formula; symmetry; method; result
BaIn4Ga2; Cmmm; r2SCAN meta-GGA; "bare conduction-electron plasma energy Ep 5.39 eV; minimum unscreened ħω_p over polarizations 4.95 eV; energy of the lowest-lying plasmon 10.96 eV; plasmonic quality factor −ε1/ε2 at 633 nm 0.67; percentage of solar radiation absorbed by an opaque slab 25 %; light transmittance τv of a 10 nm layer 16 %"
BaRu2Sn2B; P4/mmm; r2SCAN meta-GGA; "absolute value of the nuclear quadrupole coupling constant of boron 1.98 MHz; highest nuclear quadrupole resonance frequency of boron 0.990 MHz"